Simulation summary

PBEsol+D4 run on BrCl (Cmcm) (remark: doubtful: it relaxed to a cell whose proportions differ from the given one's by over 8%) finished: cell volume per atom = 27.4 Å^3/atom
DFT-r2SCAN run on Mg2Ni3Si (R-3m) finished: cell volume per atom = 12.9 Å^3/atom
DFT-HSE06 run on Au2YSi2 (I4/mmm) finished: cell volume per atom = 18.3 Å^3/atom
DFT-r2SCAN run on YGaO2Se (P4mm) finished: cell volume per atom = 16.3 Å^3/atom
MACE-MPA-0 (machine-learned potential) run on MgCd3Te4 (P3m1), -1% uniaxial strain along [1-100] finished: cell volume per atom = 36.2 Å^3/atom
DFT-r2SCAN run on SnPb3S3Se (R3m) finished: cell volume per atom = 26.8 Å^3/atom
PET-OMat-S (machine-learned potential) run on Nb2SrBaO6 (Fm-3m), at 2.5 GPa finished: cell volume per atom = 13.8 Å^3/atom
BEEF-vdW run on AuCuIn2Te4 (I-4) finished: cell volume per atom = 33.8 Å^3/atom
HSE06+D3 run on PbBrI (R-3m), +2% biaxial strain in the (0001) plane finished: cell volume per atom = 41.3 Å^3/atom
r2SCAN+rVV10 run on CdI2-type HfSe2 finished: cell volume per atom = 25.2 Å^3/atom
WC run on PbSrNa2I6 (R3) finished: cell volume per atom = 41.0 Å^3/atom
DFT-r2SCAN run on IrTaGe (F-43m) finished: cell volume per atom = 17.9 Å^3/atom
DFT-r2SCAN run on BeO2 (Pa-3), +2% biaxial strain in the (001) plane finished: cell volume per atom = 6.7 Å^3/atom
DFT-HSE06 run on BaPtAuGe2 (I-4m2) finished: cell volume per atom = 22.4 Å^3/atom
MS2 run on PtRuZrSc (F-43m) finished: cell volume per atom = 17.3 Å^3/atom
DFT-HSE06 run on SnY4Ge3 (Cm) finished: cell volume per atom = 23.8 Å^3/atom